DFT results

Ag₂SrAs₂ (I4/mmm, no. 139) by r2SCAN+rVV10 -> density 6.88 g/cc, energy above the lowest-energy combination of other phases 43 meV per atom, atomization energy per atom 3.41 eV/atom, Fermi-level density of states 0.37 per eV per atom